1. ZnCdSn2O6 (space group R3): PBEsol crystal density 6.956 g/cm³, average nearest-neighbor distance 2.065 Å, cell length a 5.415 Å, lattice parameter c 14.42 Å, avg. distance from Cd to its 6 NNs 2.332 Å, avg. distance from Zn to its 6 NNs 2.172 Å
2. Sn2Si2Ge3C (010) surface (space group Cm, #8), 3.9 Å film: r²SCAN (remark: doubtful: it includes the strain energy of another functional's geometry) γ_surf 0.56 J/m^2
3. SiGe (11-20) surface (space group P3m1, #156), 4.0 Å film, hydrogen-capped: RPBE electron affinity (EA) 2.69 eV
4. RuAl2N3 (010) surface (space group Pmmn, #59), 6.2 Å film: PBEsol γ_surf 1.41 J/m^2
5. corundum-type Ga2O3: LDA E_f -2.13 eV atom⁻¹ [experiment: Ga2O3 (C2/m): formation enthalpy -1080 kJ/mol (298 K)]
6. Ni2GeSi (space group Pmm2, #25): PBE cell length a 3.198 Å, length of lattice vector b 3.276 Å, lattice parameter c 4.797 Å, crystal density 7.207 g/cm³, average nearest-neighbor distance 2.366 Å, shortest interatomic distance 2.335 Å
7. Pb2Sn2TeSe3 (space group I4/mmm, #139): PET-OMat-S (machine-learned potential) (remark: doubtful: the cell and its end members may not have kept one structure) excess enthalpy over a mechanical mixture of P4/mmm PbSnTe2 and P4/mmm PbSnSe2 22.54 meV atom⁻¹
8. MgLu2S4 (space group I41/amd, #141), Sb at the Mg position (Sb_Mg), 1 in 4: PBEsol (remark: doubtful) total magnetization of the cell 0.364 μ_B, maximum atom-resolved spin moment 0.062 μ_B
9. CsZnBP2O8 (space group P-1, #2): LDA E_f -2.58 eV atom⁻¹
10. Hg4ZnTe5 (11-20) surface (space group R3m, #160), 9.1 Å film: PBEsol electron affinity (EA) 4.19 eV
11. InGaAsSb (space group R3m): HSEsol calculated band gap 0.41 eV
12. Mg4Zn4TeSe7 (space group Pm, #6): PET-OMat-S+D3(BJ) (machine-learned potential) E_f -0.86 eV atom⁻¹
13. Cd4SSe3 (space group P3m1, #156), neutral S self-interstitial (S_i), 32-atom cell, from the pure elements: r²SCAN formation energy E_f 1.27 eV
14. NaBiS2 (space group R-3m), (11-20) surface, 8.0 Å film: PBEsol γ_surf 0.45 J/m^2
15. Ag2S (space group Cmcm), (100) surface, 4.6 Å film: PBE γ_surf 0.14 J/m^2
16. GeC (11-20) surface (space group R-3m, #166), 13.0 Å film: PBE electron work function 4.42 eV
17. SrCaAu4O8 (space group I-4, #82): PBEsol modulus of rigidity (Hill average) 46.83 GPa, Young's modulus (Voigt–Reuss–Hill average) 122.8 GPa, highest Γ-point phonon frequency of the simulation cell 621.9 1/cm, excess enthalpy over a mechanical mixture of I41/a SrAu2O4 and I41/a CaAu2O4 3.127 meV atom⁻¹, νH 0.311, isotropic aggregate VP 4.288 km/s
18. Mg4AsBr3Cl2 (space group P-62m): LDA polycrystalline transverse sound velocity 1.809 km/s, θD^el 207.1 K
19. L12 FePd3 (111) surface (space group Pm-3m, #221), 8.8 Å film: PBEsol electron work function 5.10 eV
20. Li6VPO8 (space group Pm): PBEsol E_f -2.46 eV atom⁻¹
21. W3MoSi8 (010) surface (space group Immm, #71), 3.9 Å film: vdW-DF-cx (remark: doubtful: it includes the strain energy of another functional's geometry) γ_surf 2.81 J/m^2
22. 4H-SiC (space group P63mc), neutral C vacancy (site 2 of 2), 72-atom cell: PBEsol (remark: doubtful: the moment doesn't fit the electron count, so bands are partly filled on this k-mesh) total magnetization of the cell 1.268 μ_B, maximum atom-resolved spin moment 0.191 μ_B
23. Cd5STe4 (space group Cm, #8), neutral vacant Cd site (Vac_Cd) (site 2 of 5), 30-atom cell, from the pure elements: MACE-MPA-0 (machine-learned potential) formation energy E_f 1.71 eV
24. In2Al2N3P (space group Cm, #8): PBEsol cell length a 12.70 Å, length of lattice vector b 3.501 Å, lattice parameter c 6.020 Å